DFT results

Calculations on TaMoB2 (Amm2) with r²SCAN+SOC yield a calculated E_gap of 0.0 eV.
Calculations on ordered Cd0.5Hg0.5Se (#115) (pressure: 8 GPa) with HSE06 yield a calculated E_gap of 0.8 eV.
Calculations on Cs1 H2 K1 Pt1 (#160) (at the lattice parameters of CsRbPtH2) with LDA yield a calculated E_gap of 2.4 eV.
Calculations on Pd2 Ti1 Zn1 (#139) with PBEsol+SOC yield a calculated E_gap of 0.0 eV.